When γ-ammonium fluorosilicate is calculated with HSE06, the calculated band gap is 9.4 eV.